Calculated properties

crystal & symmetry & system & functional & remark & result & observed \\
\hline
Y6BiO12 & R-3 & - & r2SCAN meta-GGA & - & theoretical density 5.86 g cm⁻³; E_compound − E_competing phases 19 meV per atom; crystal binding energy relative to isolated atoms 6.46 eV per atom; electronic DOS g(EF) 0.44 per eV per atom & - \\
LiGe3SbTe5 & R3m & - & r2SCAN meta-GGA & - & average volume per atom 28 Å³ per atom & - \\
AlV2B6 & #191 & (11-21) surface & r2SCAN meta-GGA & - & work function φ 4.7 eV & - \\
PbGeTeO6 & #149 & - & DD-RSH-CAM with spin-orbit coupling & - & computed DD-RSH-CAM minimum direct gap minus fundamental gap 0.39 eV & - \\
Ir6Sr5O18 & #204 & (3 1 0) surface & r2SCAN meta-GGA & - & surface energy per unit area 0.8 J/m^2 & - \\
HfBa2O4 & #139 & - & a photodiode's simulation (drift-diffusion, with HSE06's gap and AMSET on r2SCAN's bands) & - & photodetector bandwidth 2.79 GHz; product of 3 dB bandwidth and QE 2.79 GHz; photodiode saturation current density 503.0 A/cm²; QE at 193 nm 100 % & - \\
Sc3GeS2 & #71 & - & r2SCAN+rVV10, for the best-conducting or the mean polarisation & above a zero of ε1 at 1.18 eV that is too damped to count & lowest plasmon energy (best-conducting or mean polarization) 18.49 eV & - \\
ordered FeGe0.5Si0.5 & #123 & (1 1 0) surface, no spin & r2SCAN+rVV10 & - & work function φ 4.9 eV & - \\
Ru2Si & #62 & - & optB86b-vdW & - & net magnetization 0.0 μB/atom & - \\
ScYSe3 & #62 & temperature: 600, bands: hse06, carriers: electrons, doping: 19 & AMSET without the carriers' screening of phonons (r2SCAN's bands fitted to HSE06's, with spin-orbit coupling) & - & AMSET-predicted Seebeck coefficient α at 600 K for 10¹⁹ cm⁻³ electron doping -448 uV/K; maximum n-type power factor at 600 K (AMSET) 4.6 μW/(cm K²); AMSET-calculated best-axis power factor (PF) at 600 K, maximized over electron concentration 8.0 μW/(cm K²); n-type power factor anisotropy at 600 K (AMSET, best-axis peak over worst-axis value at the same doping) 2.8; peak dimensionless figure of merit for electron carriers at 600 K with an assumed phonon thermal conductivity κph 0.25 & - \\
Ir4HfMg3 & #123 & (1 1 2) surface & r2SCAN meta-GGA & - & work function φ 4.4 eV & - \\
Sr3Ta5O15 & P4/mbm & - & G₀W₀@r2SCAN & - & G0W0 band narrowing at the Fermi level (r2SCAN starting point) -4 %; G0W0 occupied bandwidth (r2SCAN starting point) 0.47 eV; G_0W_0(r²SCAN) QP spectral weight Z at the Fermi energy 0.626 & - \\
Ag3PtK2 & #166 & - & r2SCAN meta-GGA & - & net magnetization 0.0 μB/atom & - \\
BiIn2Ca & #129 & - & r2SCAN+rVV10 & - & ΔHf -0.4 eV per atom & - \\
Ca3AsP2 & #189 & - & QSGW with the vertex & - & vertex-corrected QSGW band gap 1.42 eV; minimum direct band gap from QSGW with vertex corrections 2.12 eV & - \\
ZrTi3N4 & Cmmm & - & G₀W₀@r2SCAN & - & G0W0 electron lifetime at 2 eV 2.7 fs; inelastic mean free path (IMFP) of 2 eV electrons from G₀W₀ 0.6 nm; inelastic mean free path (IMFP) of 5 eV electrons from G₀W₀ 0.3 nm; G0W0 hole lifetime at 2 eV 4.7 fs; G0W0 hole inelastic mean free path at 2 eV 3.7 nm & - \\
BeZnSi2N4 & #82 & - & ensemble Monte Carlo (on r2SCAN's valleys corrected by HSE06) & - & electron velocity roll-off from the peak field Ep to 2E_p 12 %; electron peak velocity v_peak 2.38 10⁷ cm/s; applied field needed to bring electrons to 90% of their highest drift velocity 280 kV/cm; electron mobility parallel to the electric field (Monte Carlo) 860 cm² V⁻¹ s⁻¹; electron ⟨E⟩ at 100 kV/cm 0.073 eV; average electron velocity over the first 50 nm at 100 kV/cm 1.54 10⁷ cm/s & - \\
Sc2CaS4 & #62 & (3 0 2) surface & r2SCAN meta-GGA & - & surface energy per unit area 0.8 J/m^2 & - \\
AlScCO & #186 & - & PBEsol, with HSE06's band energies & - & weighted electron mobility μ(m*_DOS/me)^(3/2) 250 cm² V⁻¹ s⁻¹; c-axis electron mobility (tetragonal, trigonal or hexagonal) 35 cm² V⁻¹ s⁻¹; CB valley factor 5.4 & - \\
Sm2Ge2O7 & C2/m & - & HSE06, of the electrons alone, at long wavelengths & - & birefringence δ 0.054; refractive index n 1.781 & - \\
Nb2Ba4O9 & #189 & - & r2SCAN meta-GGA & - & net magnetization 0.0 μB/atom & - \\
Li5Ni2(PO4)3 & P-1 & - & r2SCAN+U & without scattering by spins & a-axis lattice thermal conductivity κ_lat at 300 K (r2SCAN+U, phonon BTE) 1.69 W/(m K); b-axis lattice thermal conductivity κl at T = 300 K from Boltzmann transport theory at the r²SCAN+U level 1.76 W/(m K); c-axis lattice thermal conductivity at 300 K from the Boltzmann transport equation with r2SCAN+U 1.96 W/(m K); largest principal value of the r2SCAN+U BTE lattice thermal conductivity tensor at 300 K 1.98 W/(m K); average lattice thermal conductivity of the isotopically pure crystal at 300 K (BTE, r2SCAN+U) 1.74 W/(m K) & - \\
SnLi2Se3 & #9 & - & r2SCAN meta-GGA & - & theoretical density 3.97 g cm⁻³; E_compound − E_competing phases -17 meV per atom; crystal binding energy relative to isolated atoms 3.30 eV per atom & SnLi2Se3 (monoclinic): density 4.078 g/cm³ (single crystal, calculated from X-ray cell) \\
V2AlO6 & #4 & temperature: 300 & HSE06 hybrid DFT & - & four-phonon scattering fraction for heat-carrying phonons at 300 K (BTE, HSE06) 5.0 %; MFP below which phonons contribute 50% of κ_lat at 300 K (HSE06, BTE) 24.2 nm & - \\